| compound | symmetry | case | method | result |
|---|---|---|---|---|
| hexagonal SrHOBr | P6₃mc | - | HSE06 | softest optical mode frequency at q = 0 (negative if unstable) 35.04 cm^-1 |
| monoclinic CaAs₂ | P2₁/m | - | PET-OMat-S (machine-learned potential) | softest optical mode frequency at q = 0 (negative if unstable) 62.04 cm^-1 |
| monoclinic Al₂HfO₅ | C2/c | - | r²SCAN | softest optical mode frequency at q = 0 (negative if unstable) 101.9 cm^-1; average electronic part of the relative permittivity 3.599; directionally averaged long-wavelength refractive index 1.897 |
| tetragonal Ti₂AlAg | P4/mmm | - | PBEsol | softest optical mode frequency at q = 0 (negative if unstable) 159.7 cm^-1 |
| Sr2BiH2 | I4/mmm | on the lattice of Sr2BiF2 | PBEsol | softest optical mode frequency at q = 0 (negative if unstable) 74.06 cm^-1 |
| tetragonal NiAu₃ | P4/mmm | - | MACE-MPA-0 (machine-learned potential) | softest optical mode frequency at q = 0 (negative if unstable) 60.26 cm^-1 |
| Ca2GaSn | P4/mmm | - | PBEsol | softest optical mode frequency at q = 0 (negative if unstable) 30.84 cm^-1 |
| Ca2HfZrSb4 | P2/m | - | PBEsol | softest optical mode frequency at q = 0 (negative if unstable) 52.75 cm^-1 |
| cubic Ba₂ZrTiSe₆ | Fm3̄m | - | BLYP | softest optical mode frequency at q = 0 (negative if unstable) -66.35 cm^-1 |
| monoclinic aluminum orthoarsenate (AlAsO₄) | P2₁ | - | HSE06 | softest optical mode frequency at q = 0 (negative if unstable) -30.39 cm^-1 |
| monoclinic FrBr₂ | C2/m | - | r²SCAN | softest optical mode frequency at q = 0 (negative if unstable) 14.32 cm^-1 |
| K3TaSeTe3 | R3m | +2.4% uniaxial strain along [1-100], other dimensions held | MACE-MPA-0 (machine-learned potential) | softest optical mode frequency at q = 0 (negative if unstable) 41.82 cm^-1 |
| triclinic NbS₂F₂ | P1̄ | pressure: 1 GPa | HSE06+D3(BJ) | softest optical mode frequency at q = 0 (negative if unstable) 126.0 cm^-1 |
| orthorhombic La₂AlSi₂ | Immm | - | PBEsol | softest optical mode frequency at q = 0 (negative if unstable) 92.09 cm^-1; dimensionless electron–phonon coupling λ_el-ph 0.765; mean free path of electrons at 300 K 3.520 nm |
| Ti4AlO2S | P-6m2 | - | HSE06 | softest optical mode frequency at q = 0 (negative if unstable) 124.6 cm^-1 |
| Ti2NbV2Fe | C2/m | -4.5% biaxial strain in the (100) plane | PET-OMat-S (machine-learned potential) | softest optical mode frequency at q = 0 (negative if unstable) 109.8 cm^-1 |